Computed values

Task: estimate the r²SCAN+rVV10 result for SnLa2Te in C2/c, no. 15.
Answer: lowest antisite pair formation energy 0.15 eV

Q: What does DFT-r2SCAN give for ScLaGe in I4/mmm, no. 139?
A: The lowest antisite pair formation energy is 1.65 eV.

Task: estimate the DFT-r2SCAN result for GaMg2AgS4 in Pmn2_1, no. 31 (elements: metals).
Answer: lowest antisite pair formation energy 0.43 eV

Task: estimate the r²SCAN+rVV10 result for SnBi2Te4 in R-3m, no. 166.
Answer: lowest antisite pair formation energy 0.25 eV